amorphous silicon oxycarbide with 9% C and no H (modelled as Si42C10O64), reaction Si-C + H2S → Si-SH + H-C of one molecule with one Si-C bond, at one 1.97 Å bond picked for a low product, with the attacked Si bonded to 3 O and 1 C, and the leaving C to 4 Si at angles of 100°, 110° and 111° to the bond / transition-state theory on r2SCAN+rVV10 (remark: not checked against measurements; the glass is a bond-switching model; the highest of 2 saddles; no tunnelling or back reaction) / log10 of the attempt frequency in s⁻¹ at 25 °C, including the zero-point energy factor: 11.4 / log10 of the first-order rate constant in s⁻¹ at 400 °C for a molecule adjacent to the bond: -6.0 / log10 of the rate in s⁻¹, normalized per bond, at the equilibrium gas loading for 1 bar and 400 °C: -9.6 / log10 of the attempt frequency in s⁻¹ at 400 °C, including the zero-point energy factor: 10.9 / log10 of the first-order rate constant in s⁻¹ at 900 °C for a molecule adjacent to the bond: 1.1 / log10 of the rate in s⁻¹, normalized per bond, at the equilibrium gas loading for 1 bar and 900 °C: -3.5
GaN, Be_Ga-Sc_Ga complex, charge -1, atom: Sc with 4 N at 2.04 to 2.11 Å, part of the defect / r2SCAN ΔSCF (remark: such values missed their lab check, which had only other elements) / Sc 2p core-level binding energy shift relative to substitutional Sc on the Ga site in charge state 0: -0.44 eV / initial-state contribution to the Sc 2p core-level shift relative to substitutional Sc on the Ga site in charge state 0: -0.42 eV / final-state screening term in ΔEB(Sc 2p) relative to Sc_Ga(q = 0): -0.02 eV
HF-mediated In–P bond scission in the InP model cluster InCl2(H2O)-PH2 in water, 3 further explicit waters, etchant at 1 mol/L, a path on which the metal first binds the new group / r2SCAN-D4/SMD//B3LYP-D4 (remark: this method missed its lab check; no saddle was found, so a constrained structure stands in for it; includes the metal's uptake of water; the metal may hold too few waters) / ΔG‡(TS2) with respect to the separated reactants for In–F bond formation at 25 °C: 43.6 kJ mol⁻¹
slab model of the monoclinic ZrO2 (-111) surface (P21/c, free-standing, 6 cation layers), with 2 H2O taken up on each face, doped with 2 N for O and 1 O vacancy per 44 Å² cell, dopants in the outermost cation layer / PBEsol on r2SCAN+rVV10 geometries (remark: the same calculation in r2SCAN+rVV10 missed its lab check) / dopant segregation energy with respect to the film centre (negative if favourable): -1.787 eV per N